Calculated properties

HSE06 predicts that an O vacancy near the amorphous SiO2/β-Ga2O3(-201) interface (3.0 Å from interface 1 in a-SiO2, coordinated by 2 Si) (remark: one site in one model; not converged with the cell's size; this method missed its lab check) has an effective correlation energy U (charge +1) of -2.80 eV. HSE06 gives a single N-for-O substitution in a low-density model of amorphous InGaZnO4 at 4.75 g/cm³ (oxygen site, original nearest neighbors: Ga 1.84 Å, In 2.04 Å, In 2.11 Å) (remark: a learned potential made the glass; not checked against measurements, and a related check on crystals missed; a single hole may be bound too weakly; one site in one model) an effective correlation energy U of -0.21 eV. HISS gives O_i near the a-HfO2/a-In3GaZn2O8 interface (in amorphous HfO2, 0.8 Å from interface 2, coordinated by 3 Hf and 1 Zn in charge state 0 and by 3 Hf and 1 Zn in charge state -2) (remark: one site in one model; the same calculation in HSE06 missed its lab check) an effective correlation energy U (charge -1) of -0.84 eV. HSE06 predicts that an interstitial O atom near the interface of Al2SiO5 with GaN(0001) (0.0 Å into the amorphous Al2SiO5 from interface 2, the N face, (000-1), of GaN against Al2SiO5, bonded to 1 Al + 3 Ga at charge +2, bonded to 1 Ga + 2 Si at charge -2) (remark: one site in one model; this method missed its lab check) has an effective correlation energy U (charge -1) of -0.67 eV. TASK gives an interstitial O atom near the interface of Al2O3 with GaN(0001) (5.4 Å into the GaN from interface 2, the N face, (000-1), of GaN against Al2O3, bonded to 4 Ga at charge +2, bonded to 2 Ga + 1 N at charge 0) (remark: one site in one model; includes a wider rearrangement of the stack; the defect moves or rebonds away from this site; the same calculation in HSE06 missed its lab check) an effective correlation energy U (charge +1) of 0.25 eV. r2SCAN predicts that interstitial In near the interface of amorphous Al2O3 on amorphous InGaZn4O7 (1.6 Å into the amorphous InGaZn4O7 from interface 2, bonded to 5 O at charge +3, bonded to 4 O + 1 Zn at charge +1) (remark: one site in one model; includes a wider rearrangement of the stack; the defect moves or rebonds away from this site; not converged with the cell's size; its depth differs with its charge; the same calculation in HSE06 missed its lab check) has an effective correlation energy U (charge +2) of -0.57 eV. r2SCAN gives V_Si near the Al2O3/4H-SiC(0001) interface (distance 5.9 Å into the 4H-SiC layer from interface 1, 4H-SiC Si-face (0001) / Al2O3, site with 4 bonds to C) (remark: one site in one model; the defect moves or rebonds away from this site; the same calculation in HSE06 missed its lab check) an effective correlation energy U (charge +1) of 0.69 eV, an effective correlation energy U (charge 0) of -0.44 eV and an effective correlation energy U (charge -1) of 0.80 eV. HSE06 gives V_O defect in the interface region of a-Y2O3 on a-SiO2 (4.3 Å from interface 1 in a-Y2O3, coordinated by 3 Y) (remark: one site in one model; a lower structure may be missing; this method missed its lab check) an effective correlation energy U (charge +1) of 0.54 eV. HSE06 gives an N vacancy near the interface of HfO2 on GaN(0001) (3.5 Å into the GaN from interface 2, the N face, (000-1), of GaN against HfO2, at a site bonded to 4 Ga) (remark: one site in one model; this method missed its lab check) an effective correlation energy U (charge +2) of -0.14 eV, an effective correlation energy U (charge +1) of 2.55 eV and an effective correlation energy U (charge 0) of -0.23 eV. r2SCAN predicts that As-site Ga near the Al2O3/GaAs(001) interface with arsenic-terminated GaAs (3.4 Å into the GaAs from interface 2, the lower As-terminated (001) face of GaAs against Al2O3, at a site bonded to 4 Ga) (remark: one site in one model; not converged with the cell's size; the same calculation in HSE06 missed its lab check) has an effective correlation energy U (charge -1) of 0.34 eV. r2SCAN gives interstitial H near the interface between nitrided SiO2 and the (11-20) face of 4H-SiC (3.7 Å into 4H-SiC from interface 1, bonded to 1 C + 1 Si at charge +1 and to 3 Si at charge -1) (remark: one site in one model; the same calculation in HSE06 missed its lab check) an effective correlation energy U (charge 0) of -1.06 eV. TASK gives V_O defect in the interface region of a-La2O3 on a-HfO2 (2.3 Å from interface 1 in a-HfO2, coordinated by 3 Hf) (remark: one site in one model; not converged with the cell's size; a lower structure may be missing; the same calculation in HSE06 missed its lab check) an effective correlation energy U (charge +1) of 0.31 eV. TASK predicts that N replacing O near the interface of an amorphous Al2O3 layer on amorphous In3GaZn2O8 (5.3 Å from interface 1 in a-Al2O3, coordinated by 4 Al) (remark: one site in one model; the same calculation in HSE06 missed its lab check) has an effective correlation energy U (charge 0) of 0.99 eV. HSE06 predicts that nitrogen vacancy near the Si3N4/GaN(1-100) interface (1.3 Å from interface 2 in a-Si3N4, coordinated by 3 Si) (remark: one site in one model; the defect moves or rebonds away from this site; not converged with the cell's size; this method missed its lab check) has an effective correlation energy U (charge +2) of -0.10 eV and an effective correlation energy U (charge +1) of 2.22 eV. TASK predicts that S_O near the amorphous Al2O3/MoS2 monolayer heterointerface (6.6 Å from interface 1 in a-Al2O3, coordinated by 3 Al) (remark: one site in one model; includes a wider rearrangement of the stack; the same calculation in HSE06 missed its lab check) has an effective correlation energy U (charge +1) of -2.68 eV. HSE06 gives V_O defect in the interface region of a-ZrO2 on a-Al2O3 (0.6 Å from interface 1 in a-ZrO2, coordinated by 3 Zr) (remark: one site in one model; not converged with the cell's size; a lower structure may be missing; this method missed its lab check) an effective correlation energy U (charge +1) of 0.02 eV. HSE06 predicts that a missing oxygen atom near the interface of o-HfO2(100) on a-Al2O3 (o-HfO2, 0.1 Å from interface 2, 1×Al + 2×Hf coordination) (remark: one site in one model; this method missed its lab check) has an effective correlation energy U (charge +1) of -0.73 eV and an effective correlation energy U (charge 0) of 1.64 eV. r2SCAN predicts that an O vacancy near the interface of Si4O5N2 on Si(001) (4.7 Å into the amorphous Si4O5N2 from interface 1, at a site bonded to 2 Si) (remark: one site in one model; the defect moves or rebonds away from this site; its rebonding leaves an atom further out short of a bond; not converged with the cell's size; the same calculation in HSE06 missed its lab check) has an effective correlation energy U (charge +1) of 0.79 eV. r2SCAN predicts that a missing oxygen atom near the interface of o-Hf0.5Zr0.5O2(100) on a-Al2O3 (o-Hf0.5Zr0.5O2, 5.8 Å from interface 2, 2×Hf + 1×Zr coordination) (remark: one site in one model; the same calculation in HSE06 missed its lab check) has an effective correlation energy U (charge +1) of 0.44 eV. HSE06 gives interstitial N atom in the vicinity of the SiO2/Si3N4 interface (d = 1.1 Å into a-SiO2 (interface 2), coordination 1 N + 1 Si for charge +1 and 3 Si for charge -3) (remark: one site in one model; includes a wider rearrangement of the stack; the defect moves or rebonds away from this site; not converged with the cell's size; an unsure charge correction; this method missed its lab check) an effective correlation energy U (charge -2) of -1.20 eV. HISS predicts that an As vacancy in the interfacial region of pseudomorphic In0.5Ga0.5As on InP(001) (d_int = 9.6 Å in In0.5Ga0.5As (interface #2), 1NN shell: 2 Ga, 2 In) (remark: one site in one model; the defect moves or rebonds away from this site; not converged with the cell's size; the same calculation in HSE06 missed its lab check) has an effective correlation energy U (charge -2) of -0.29 eV. HSE06 (relaxed in HSE06) gives N occupying the oxygen site in amorphous 1:4:1 In-Ga-Zn oxide (3-fold O site, pre-defect bonds to Ga of 1.85/1.91/2.01 Å) (remark: a learned potential made the glass; not checked against measurements, and a related check on crystals missed; one site in one model; includes a lasting rearrangement of the glass) an effective correlation energy U of -0.84 eV. HISS predicts that a Si vacancy near the interface of SiO2 on Si(001) (model 3) (2.1 Å into the Si from interface 1, at a site bonded to 4 Si) (remark: one site in one model; the defect moves or rebonds away from this site; includes a wider rearrangement of the stack; its rebonding leaves an atom further out short of a bond; the same calculation in HSE06 missed its lab check) has an effective correlation energy U (charge +1) of 0.79 eV, an effective correlation energy U (charge 0) of 0.12 eV and an effective correlation energy U (charge -1) of 1.07 eV. HSE06 gives an O vacancy near the amorphous Al2O3/β-Ga2O3(-201) interface (3.4 Å from interface 1 in a-Al2O3, coordinated by 3 Al) (remark: one site in one model; a lower structure may be missing; this method missed its lab check) an effective correlation energy U (charge +1) of -0.86 eV. DD-PBE0 gives the molecular O2 interstitial defect in amorphous GaZnO (Ga/Zn = 1/1) (adjacent to a void, where the 0 charge state is a spin-triplet O2 molecule with one O coordinated to Zn at 2.36 Å and the other to no cation) (remark: a learned potential made the glass; not checked against measurements, and a related check on crystals missed; one site in one model) an effective correlation energy U of 0.26 eV. TASK predicts that As on Al's site near the interface of Al2O3 on cation-terminated In0.5Ga0.5As(001) (3.2 Å into the amorphous Al2O3 from interface 1, the upper cation-terminated (001) face of In0.5Ga0.5As against Al2O3, at a site bonded to 4 O) (remark: one site in one model; not converged with the cell's size; the same calculation in HSE06 missed its lab check) has an effective correlation energy U (charge +1) of -2.49 eV. DD-PBE0 gives interstitial O in amorphous Ga-Zn oxide (Ga:Zn = 1:2) (at a site where it rests at charge 0 as a peroxide ion, with O bonded to Ga at 1.89 Å, Zn at 1.98 Å, and O bonded to Zn at 1.96 Å, Zn at 1.98 Å) (remark: a learned potential made the glass; not checked against measurements, and a related check on crystals missed; a single hole may be bound too weakly; one site in one model; includes a lasting rearrangement of the glass; a lower form of another sort isn't counted) an effective correlation energy U of -0.74 eV. TASK predicts that interstitial O near the interface of amorphous HfO2 on amorphous InGaZnO4 (5.5 Å into the amorphous HfO2 from interface 2, bonded to 2 Hf + 1 O at charge +2, bonded to 3 Hf at charge -2) (remark: one site in one model; the defect moves or rebonds away from this site; not converged with the cell's size; its depth differs with its charge; the same calculation in HSE06 missed its lab check) has an effective correlation energy U (charge -1) of -0.53 eV. r2SCAN predicts that a Ga vacancy near the interface of SiO2 on polar Al0.25Ga0.75N (d = 5.8 Å from interface 1 on the Al0.25Ga0.75N side, metal-polar Al0.25Ga0.75N (0001) contacting SiO2, 4×N coordination) (remark: one site in one model; not converged with the cell's size; an unsure charge correction; the same calculation in HSE06 missed its lab check) has an effective correlation energy U (charge -1) of 0.43 eV and an effective correlation energy U (charge -2) of 0.33 eV. r2SCAN predicts that In replacing Hf near the interface of an amorphous HfO2 layer on amorphous InGaZn4O7 (6.0 Å from interface 2 in a-HfO2, coordinated by 6 O) (remark: one site in one model; involves a charge at which the stack's own anions bond to each other; the same calculation in HSE06 missed its lab check) has an effective correlation energy U (charge 0) of -0.48 eV. HSE06 gives Ga vacancy point defect near the junction of GaN(0001) and Al0.25Ga0.75N lattice-coherent with it in the plane (1.6 Å into Al0.25Ga0.75N off interface 1, where GaN presents its Ga face (0001) to Al0.25Ga0.75N, 4×N coordination) (remark: one site in one model; the defect moves or rebonds away from this site; this method missed its lab check) an effective correlation energy U (charge +3) of 1.01 eV. HISS gives a Ga vacancy near the interface of Si3N4 on polar Al0.25Ga0.75N (d = 3.2 Å from interface 1 on the Al0.25Ga0.75N side, metal-polar Al0.25Ga0.75N (0001) contacting Si3N4, 4×N coordination) (remark: one site in one model; a broken-symmetry spin state; the same calculation in HSE06 missed its lab check) an effective correlation energy U (charge 0) of 0.59 eV.